DFT results

Compound; Symmetry; Method; Total magnetic moment per atom [Bohr magnetons per atom]
Hf3VZn8; R3m; DFT-r2SCAN; 0.11
monoclinic FeAuO; #8; DFT-r2SCAN; 0.64
rhombohedral Ba7SrCu7CoO24; #160; DFT-r2SCAN; 0.14
monoclinic Sr2GdRuO6; #14; DFT-r2SCAN; 0.00
trigonal ScZr2Co3; #164; DFT-r2SCAN; 0.37
trigonal Rb3SrNp2O9; #164; DFT-r2SCAN; 0.00
rhombohedral Na3MnSc3Se8; #166; DFT-r2SCAN; 0.00
monoclinic CsRb2As2; #12; r²SCAN+rVV10; 0.00
monoclinic MgVF5; #15; r²SCAN+U; 0.00
orthorhombic TlCdCrF6; #74; r²SCAN+U; 0.00
CaMnP2O7; P21/c; r²SCAN+U; 0.00
monoclinic CaLa7Sc8O24; #6; DFT-r2SCAN; 0.02